Simulation summary

| Formula | Space group | System | Theory | Result |
|---|---|---|---|---|
| corundum-type Mg₄Ta₂O₉ | #165 | - | a learned potential, on slabs that it relaxed and DFT didn't | area-weighted surface energy of the Wulff shape (MLIP-relaxed slabs, no DFT relaxation) 1.39 J m-2; relative area of the predominant {hkl} family on the equilibrium crystal shape (ECS), from MLIP-optimized slabs without DFT reoptimization 45 %; flatness of the Wulff polyhedron based on surface slabs relaxed only with a machine-learned force field 1.044; Wulff shape elongation (MLIP-relaxed slabs, no DFT relaxation) 1; ECS sphericity from MLFF-relaxed slabs without DFT relaxation 0.92 |
| Sc2O2Te | I4/mmm | face: (0 0 1) | a learned potential, on slabs that it relaxed and DFT didn't | area-weighted surface energy of the Wulff shape (MLIP-relaxed slabs, no DFT relaxation) 0.90 J m-2; relative area of the predominant {hkl} family on the equilibrium crystal shape (ECS), from MLIP-optimized slabs without DFT reoptimization 28 %; flatness of the Wulff polyhedron based on surface slabs relaxed only with a machine-learned force field 1.29; Wulff shape elongation (MLIP-relaxed slabs, no DFT relaxation) 1; ECS sphericity from MLFF-relaxed slabs without DFT relaxation 0.94; area fraction of {001} facets in the Wulff shape (MLIP-relaxed slabs, no DFT relaxation) 15 % |
| Ba3GeO5 | I4/mcm | - | a learned potential, on slabs that it relaxed and DFT didn't | area-weighted surface energy of the Wulff shape (MLIP-relaxed slabs, no DFT relaxation) 0.90 J m-2; relative area of the predominant {hkl} family on the equilibrium crystal shape (ECS), from MLIP-optimized slabs without DFT reoptimization 48 %; flatness of the Wulff polyhedron based on surface slabs relaxed only with a machine-learned force field 1; Wulff shape elongation (MLIP-relaxed slabs, no DFT relaxation) 1.085; ECS sphericity from MLFF-relaxed slabs without DFT relaxation 0.93 |
| MgNiGe2O6 | C2/c | - | a learned potential, on slabs that it relaxed and DFT didn't | area-weighted surface energy of the Wulff shape (MLIP-relaxed slabs, no DFT relaxation) 1.25 J m-2; relative area of the predominant {hkl} family on the equilibrium crystal shape (ECS), from MLIP-optimized slabs without DFT reoptimization 46 %; flatness of the Wulff polyhedron based on surface slabs relaxed only with a machine-learned force field 1.2; Wulff shape elongation (MLIP-relaxed slabs, no DFT relaxation) 1.249; ECS sphericity from MLFF-relaxed slabs without DFT relaxation 0.90 |
| barium vanadium sulfide Ba₂VS₄ | #11 | - | a learned potential, on slabs that it relaxed and DFT didn't | area-weighted surface energy of the Wulff shape (MLIP-relaxed slabs, no DFT relaxation) 0.445 J m-2; relative area of the predominant {hkl} family on the equilibrium crystal shape (ECS), from MLIP-optimized slabs without DFT reoptimization 34 %; flatness of the Wulff polyhedron based on surface slabs relaxed only with a machine-learned force field 1.03; Wulff shape elongation (MLIP-relaxed slabs, no DFT relaxation) 1.08; ECS sphericity from MLFF-relaxed slabs without DFT relaxation 0.88 |
| lanthanum yttrium sulfide La₅YS₈ | #82 | - | a learned potential, on slabs that it relaxed and DFT didn't | area-weighted surface energy of the Wulff shape (MLIP-relaxed slabs, no DFT relaxation) 0.91 J m-2; relative area of the predominant {hkl} family on the equilibrium crystal shape (ECS), from MLIP-optimized slabs without DFT reoptimization 17 %; flatness of the Wulff polyhedron based on surface slabs relaxed only with a machine-learned force field 1.047; Wulff shape elongation (MLIP-relaxed slabs, no DFT relaxation) 1; ECS sphericity from MLFF-relaxed slabs without DFT relaxation 0.98 |
| calcium iron oxide CaFe₂O₆ | #162 | - | a learned potential, on slabs that it relaxed and DFT didn't | area-weighted surface energy of the Wulff shape (MLIP-relaxed slabs, no DFT relaxation) 0.88 J m-2; relative area of the predominant {hkl} family on the equilibrium crystal shape (ECS), from MLIP-optimized slabs without DFT reoptimization 89 %; flatness of the Wulff polyhedron based on surface slabs relaxed only with a machine-learned force field 1.09; Wulff shape elongation (MLIP-relaxed slabs, no DFT relaxation) 1; ECS sphericity from MLFF-relaxed slabs without DFT relaxation 0.91 |
| InSbSe | #62 | - | a learned potential, on slabs that it relaxed and DFT didn't | area-weighted surface energy of the Wulff shape (MLIP-relaxed slabs, no DFT relaxation) 0.62 J m-2; relative area of the predominant {hkl} family on the equilibrium crystal shape (ECS), from MLIP-optimized slabs without DFT reoptimization 23 %; flatness of the Wulff polyhedron based on surface slabs relaxed only with a machine-learned force field 1.42; Wulff shape elongation (MLIP-relaxed slabs, no DFT relaxation) 1.04; ECS sphericity from MLFF-relaxed slabs without DFT relaxation 0.927 |
| åkermanite (dicalcium magnesium disilicate) | - | - | a learned potential, on slabs that it relaxed and DFT didn't | area-weighted surface energy of the Wulff shape (MLIP-relaxed slabs, no DFT relaxation) 1.246 J m-2; relative area of the predominant {hkl} family on the equilibrium crystal shape (ECS), from MLIP-optimized slabs without DFT reoptimization 44 %; flatness of the Wulff polyhedron based on surface slabs relaxed only with a machine-learned force field 1.42; Wulff shape elongation (MLIP-relaxed slabs, no DFT relaxation) 1; ECS sphericity from MLFF-relaxed slabs without DFT relaxation 0.94 |
| clinopyroxene CaNiGe₂O₆ | - | - | a learned potential, on slabs that it relaxed and DFT didn't | area-weighted surface energy of the Wulff shape (MLIP-relaxed slabs, no DFT relaxation) 1.12 J m-2; relative area of the predominant {hkl} family on the equilibrium crystal shape (ECS), from MLIP-optimized slabs without DFT reoptimization 45 %; flatness of the Wulff polyhedron based on surface slabs relaxed only with a machine-learned force field 1.25; Wulff shape elongation (MLIP-relaxed slabs, no DFT relaxation) 1.028; ECS sphericity from MLFF-relaxed slabs without DFT relaxation 0.89 |
| scandium ruthenium silicide Sc₂Ru₃Si₄ | #15 | face: (0 0 1) | a learned potential, on slabs that it relaxed and DFT didn't | area-weighted surface energy of the Wulff shape (MLIP-relaxed slabs, no DFT relaxation) 2.39 J m-2; relative area of the predominant {hkl} family on the equilibrium crystal shape (ECS), from MLIP-optimized slabs without DFT reoptimization 9.6 %; flatness of the Wulff polyhedron based on surface slabs relaxed only with a machine-learned force field 1.06; Wulff shape elongation (MLIP-relaxed slabs, no DFT relaxation) 1.03; ECS sphericity from MLFF-relaxed slabs without DFT relaxation 0.97; area fraction of {001} facets in the Wulff shape (MLIP-relaxed slabs, no DFT relaxation) 10 % |
| lanthanum nitride La₄N₃ | #166 | - | a learned potential, on slabs that it relaxed and DFT didn't | area-weighted surface energy of the Wulff shape (MLIP-relaxed slabs, no DFT relaxation) 0.90 J m-2; relative area of the predominant {hkl} family on the equilibrium crystal shape (ECS), from MLIP-optimized slabs without DFT reoptimization 47 %; flatness of the Wulff polyhedron based on surface slabs relaxed only with a machine-learned force field 1.27; Wulff shape elongation (MLIP-relaxed slabs, no DFT relaxation) 1; ECS sphericity from MLFF-relaxed slabs without DFT relaxation 0.89 |